First-principles data

| compound | case | theory | remark | lg of the uptake rate on TiN(100) relative to that on SiO$_{2}$, at 250 °C |
|---|---|---|---|---|
| bare TiN(100) versus amorphous SiO2 with 4.1 OH per nm² | initial uptake of MoCl5 after the inhibitor bis(dimethylamino)dimethylsilane (100 Pa; a layer with a one-molecule gap in each cell wherever it stays), precursor at 10 Pa | transition-state theory on optB88-vdW//r2SCAN+rVV10 (no better than guessing on published processes) | r2SCAN+rVV10 missed its lab check on sticking probabilities; first steps on ideal surfaces, not a film's selectivity; one patch of a glass that a learned potential made; the slab has a lower form; this approach missed its lab check on selectivity | 4.1 |